Calculations on COS on Ru(0001) bearing a (2×2) quarter layer of O at hcp sites (coverage 0.99 per nm², reacted: split into CO (on Ru) and S (on Ru), 1 S-C bond opened) with vdW-DF2 (remark: not checked against measurements; other products may be lower) yield an adsorption energy of the reacted state relative to the gas-phase molecule (negative if exothermic) of -2.65 eV. With scalar-relativistic r2SCAN, we obtain for the isolated neutral Ba–La diatomic system (lowest-energy state found, with respect to the isolated atoms) (remark: not checked against measurements) an interaction potential at an internuclear distance of 0.35 Å of 11016.8 eV, an interaction potential at an internuclear distance of 0.4 Å of 7588.2 eV, an interaction potential at an internuclear distance of 0.45 Å of 5405.5 eV, an interaction potential at an internuclear distance of 0.5 Å of 3829.7 eV, an interaction potential at an internuclear distance of 0.6 Å of 2088.8 eV and an interaction potential at an internuclear distance of 0.7 Å of 1265.9 eV. With r2SCAN on r2SCAN+rVV10 geometries, we obtain for one CO molecule in SiO2 glass (remark: not checked against measurements; a learned potential made the glass) a ΔE_sol (free gas → lowest-energy site, negative if exothermic, median over 5 cells) of -0.10 eV. Calculations on the reaction Si3H8* + Br* → SiH3SiH2SiH2* + HBr* on Si-terminated Mo5Si3(110) with harmonic transition-state theory on optB88-vdW//rev-vdW-DF2 (remark: the same calculation in rev-vdW-DF2 missed its lab check on barriers; a bond is so stretched that an adsorbate may be little more than its pieces; only an estimate, as no saddle converged; a reactant or product has no intact minimum) yield a log₁₀(k_−1/s⁻¹), reverse step, per site with θ = 1 for each reacting adsorbate, T = 300 °C of 13.1.